Computed values

We ran optB88-vdW on neutral Vac_Ag (site 2 of 3) in Ca₂Ag₄Zn₃Al (P4̄m2) (30 atoms per supercell) (remark: doubtful) and found that its N(E) within ~0.4 eV of E_F is 0.433 states/eV per atom.